{"compound": "N at the coincidence interface of Ru(0001) with N-terminated WC-type TaN(0001)", "system": "substitutional at the Ru site under greatest compression, 1.01 nm² per solute, 16:13 supercell matching, rotation 13.9°, in-plane strain in TaN of 2.2% and 2.2%", "method": "DFT-r2SCAN", "remark": "not checked against measurements; an idealized interface, with no sites tried inside the TaN; the solute relaxes over 1 Å off that site", "solute segregation energy, referenced to an interstitial site in bulk Ru (negative values favour segregation) [eV]": -0.36}
{"compound": "C atom at the [11̄00]-axis symmetric tilt grain boundary on the (112̄4) plane of hcp Ru", "system": "one segregated atom for every 0.65 nm² of boundary", "method": "DFT-r2SCAN", "remark": "this method missed its lab check", "lowest segregation energy, referenced to an interstitial site in bulk Ru (negative values favour segregation) [eV]": -1.43}
{"compound": "carbon at the coincidence-lattice interface of ruthenium (0001) with the nitrogen-terminated (111) face of TiN", "system": "solute occupying an Ru site 1.7 Å from the interface plane, one per 1.01 nm², surface cells matched 16:13, rotated by 13.9°, TiN strained 0.3% and 0.3%", "method": "DFT-r2SCAN", "remark": "not checked against measurements; an idealized interface, with no sites tried inside the TiN; the solute relaxes over 1 Å off that site", "solute segregation energy, referenced to an interstitial site in bulk Ru (negative values favour segregation) [eV]": -0.25}